First-principles data

According to MACE-MPA-0 (machine-learned potential), monoclinic CdZn2Pb3S3Se3 (space group Cm) (remark: without LO-TO splitting) has a top zone-centre optical mode of 271 cm⁻¹. According to LAK, WRu3 (space group Pm-3m) has a cell volume per atom of 14.5 Å3/atom.